First-principles data

formula & space group & functional & magnetization M [μ_B/atom] \\
\hline
AlCa$_{2}$O$_{6}$Ta & R$\bar{3}$ & DFT-HSE06 & 0.00 \\
H$_{3}$KO$_{5}$S & Pna2$_{1}$ & r²SCAN+rVV10 & 0.00 \\
Ag$_{12}$S$_{2}$Te$_{5}$ & P1 & DFT-PBE & 0.00 \\
Co$_{7}$Ga$_{6}$Ge$_{2}$ & R$\bar{3}$m & DFT-r2SCAN & 0.26 \\